Simulation summary

[r2SCAN] As on Ga's site with added H near the interface of Al2O3 on As-terminated In0.5Ga0.5As(001), 5.5 Å into the In0.5Ga0.5As from interface 1, the upper As-terminated (001) face of In0.5Ga0.5As against Al2O3 (remark: one site in one model; not checked against measurements): binding energy of H relative to a free H atom (positive if bound), charge state 0 before and after binding = 1.71 eV
[HSE06-D3(BJ) on r²SCAN+rVV10 geometries] bilayer of MoSiGeN4 (N-Si-N-Mo-N-Ge-N from the bottom) on MoSi2N4 in AbBcBbA AbBcBbA stacking, stacking sequence read from the bottom up, capital letters denote anions, lattice-matched by strain (remark: not checked against measurements): out-of-plane potential difference (top minus bottom, in vacuum) = -586.5 mV
[PBEsol + Boltzmann transport] Pd2In [Pnma] (remark: the same calculation in r2SCAN missed its lab check): a-axis phonon-limited resistivity at 295 K = 25.4 μΩ·cm, phonon-limited electrical resistivity along b at 295 K = 10.3 μΩ·cm, electron-phonon resistivity at 295 K along [001] = 7.16 μΩ·cm, direction-averaged phonon-limited resistivity at 295 K = 10.9 μΩ·cm
[RPBE] single Fe atom adsorbed on Ir(111) (remark: the same calculation in r2SCAN+rVV10 missed its lab check on metal adatoms): energy change on adsorbing an isolated atom on the surface (negative if bound) = -3.787 eV
[r²SCAN+rVV10//rev-vdW-DF2] reaction Ru(CH3)Cp(CO)2* → Ru(CH2)Cp(CO)2* + H* on Ru(0001) precovered with 6.3 CH3 per nm², supercell area of 1.59 nm² (remark: the same calculation in rev-vdW-DF2 missed its lab check on clean surfaces' barriers; the barrier may be too high, as the path starts above the reactants' lowest state; the layer rearranges into a higher form than its reference, and a lower one may exist; the search may have missed a lower arrangement of the layer): ETS(covered) − ETS(clean), both relative to the gas phase = 2.17 eV
[RPBE//r²SCAN+rVV10] fluorinated β-Ga2O3(010), with 11.6 F per nm², reaction Ga(acnac)3* → Ga vacancy + Ga(acnac)3(g) (acnac = 4-iminopent-2-en-2-olate) at a top Ga atom (originally bonded to 3 F and 2 O), 1.37 nm² cell (remark: not checked against measurements; a state may be metastable; the surface is metastable, as it has a lower form): energy to desorb the etch product = 1.54 eV
[r2SCAN] V-doped 3C-SiC (F-43m) with 3.12% of the C sites substituted (1.5×10²¹ cm⁻³), ordered neutral dopants, r2SCAN lattice parameters of the pristine host, site symmetry 3m (remark: not checked against measurements): mean Δa/a0 (free cell) = 0.519 %, linear lattice dilation per unit dopant density = 3.43 Å3, calculated ΔEg from dopant-induced strain only = 0.010 eV
[PBE0-D3(BJ)//ωB97X-D3(BJ)] gas-phase dissociative ionization e⁻ + CoCp(PF3) → CoCp + PF3⁺ + 2 e⁻ (remark: not checked against measurements): thermochemical threshold Eth(0 K) = 13.08 eV